Simulation summary

* Nb$_{3}$N$_{5}$ (Cmcm, orthorhombic), +3.6% uniaxial strain along [100], other dimensions held: CHGNet 0.3.0 (machine-learned potential) energy relative to the unstrained cell 13.66 meV/atom, uniaxial stress, positive in tension 8.972 GPa
* FeAs (F$\bar{4}$3m, cubic): PBEsol density 6.271 g/cm³, mean distance to the nearest neighbour 2.240 Å, lattice constant a 5.174 Å, shortest distance from Fe to another atom 2.240 Å; vs experimental value: FeAs (phase not stated): density = 7.85 g/cm³ (298 K, orthorhombic crystals)
* SnO$_{2}$ (P6$_{3}$/mmc, hexagonal): HSE06@PBE calculated smallest direct gap 3.443 eV; vs experimental value: SnO2 (rutile, P42/mnm): band gap = 3.5 eV
* Ge$_{4}$SSe$_{3}$ (P4/mmm, tetragonal): r2SCAN lattice constant a 3.936 Å, lattice constant c 11.12 Å, density 5.392 g/cm³, mean distance to the nearest neighbour 2.747 Å
* Ca$_{3}$P$_{2}$ (P$\bar{3}$m1, trigonal), +2% uniaxial strain along [11-20]: PBEsol mean transverse strain -1.421 %
* GaAl (C2/m, monoclinic): PBE mean Fermi velocity 12.87 10⁵ m/s
* MnFe$_{2}$ (P$\bar{3}$m1, trigonal), -2% biaxial strain in the (0001) plane: r2SCAN density of states within about 0.2 eV of the Fermi level 0.831 states/eV per atom, spin polarisation near the Fermi level 48.92 %, largest spin moment on one atom 2.423 μB
* PbHg6Te7 (R3m): MACE-MPA-0 (machine-learned potential) (remark: without LO-TO splitting) highest zone-center phonon frequency 126 cm-1
* Cs$_{2}$AuInCl$_{6}$ (P4/mmm, tetragonal): PBEsol (remark: doubtful) density of states within about 0.2 eV of the Fermi level 0.087 states/eV per atom
* KTiH$_{3}$ (Pm$\bar{3}$m, cubic), on the lattice of KVH3: PBE largest spin moment on one atom 0.951 μB
* MoSn$_{2}$S$_{2}$Se$_{4}$ (P$\bar{3}$m1, trigonal), at 1.5 GPa: rev-vdW-DF2 lattice constant a 3.629 Å, lattice constant c 17.48 Å, density 5.941 g/cm³, mean distance to the nearest neighbour 2.608 Å, shortest distance from Sn to its first shell of neighbours 2.583 Å, longest distance from Sn to its first shell of neighbours 2.676 Å
* InAlAsSb (R3m, rhombohedral), at 1 GPa: PBE volume 29.1 Å³/atom
* VSn$_{2}$S$_{3}$Se$_{3}$ (P3m1, trigonal), -2.4% uniaxial strain along [1-100]: LDA net magnetic moment 0.11 μB/atom
* PtNiGeSi (Pmn2$_{1}$, orthorhombic), -1.2% biaxial strain in the (001) plane: PBEsol volume 13.9 Å³/atom
* HgZnS2 (P3m1): r2SCAN+D3(BJ) hole mass (harmonic mean over directions) 0.316 m_e
* IrCu2 (I4/mmm): PBEsol volume 12.4 Å³/atom